Calculated properties

transition-state theory on rev-vdW-DF2//r²SCAN+rVV10 run on amorphous SiO2 surface bearing 4.1 OH groups per nm², reaction [C2F3O2]* + MoCl5 → Cl* + [C2F3O2]MoCl4 at a full inhibitor layer of CF3COOH (bound by CF3COOH + OH* → C2O2F3* + H2O; 3.4 per nm²), 10 Pa gas pressure, 1.45 nm² cell (remark: not checked against measurements; one patch of a glass that a learned potential made; the slab has a lower form; with estimated vibrations) finished: lg(r_net / s⁻¹) per site, competing pathways excluded, T = 250 °C = -13.7, lg(r_net / s⁻¹) per site, competing pathways excluded, T = 400 °C = -10.8, lg(r_net / s⁻¹) per site, competing pathways excluded, T = 550 °C = -8.9